Simulation summary

Within LAK on r2SCAN geometries, an In atom (with a share of the trapped electrons; neighbours O at 2.13, 2.14 and 2.29 Å; nearest metal In at 2.92 Å; 2.65 Å from the defect) at interstitial H (charge -1; as a hydroxyl; nearest metals Zn at 2.4 Å, Ga at 2.6 Å, In at 2.6 Å, In at 2.7 Å and Ga at 2.9 Å) in low-density a-InGaZnO$_4$ model with ρ = 5.24 g·cm⁻³ (remark: such values missed their lab check, which had only other elements; a learned potential made the glass; metals trap two of the electrons, and in HSE06 such forms are almost never as stable as charge +1) is found to have a ¹¹⁵In quadrupolar coupling constant C_Q of 473 MHz and a quadrupole asymmetry parameter η of 0.47.